Computed values

formula	space group	system	functional	result	experiment
6H-silicon carbide	P6_3mc, hexagonal	+3% [0001] uniaxial strain	DFT-r2SCAN	hole conductivity effective mass (directional harmonic mean) 0.664 m₀; E(ε) − E(0) 15.48 meV per atom; uniaxial tensile stress (negative in compression) 16.03 GPa	SiC (6H, P63mc): hole mass 1 m_e (p-type, Hall measurements)
NaNbS2	P6_3/mmc, hexagonal	-	optB88-vdW	hole conductivity effective mass (directional harmonic mean) 0.657 m₀	-
rock-salt sodium fluoride	-	-	DFT-PBEsol	hole conductivity effective mass (directional harmonic mean) 2.335 m₀; shear modulus (VRH average) 32.03 GPa; Hill-averaged Young's modulus 79.06 GPa; c11 105.0 GPa; c12 21.86 GPa	shear modulus 31 GPa (polycrystal, 298 K), Young's modulus 77 GPa (polycrystal, 298 K), C11 97 GPa (NaCl type, single crystal, 300 K), C12 24.4 GPa (rock-salt)
SiGeO4	Cmmm, orthorhombic	-	DFT-PBE	hole conductivity effective mass (directional harmonic mean) 1.299 m₀	-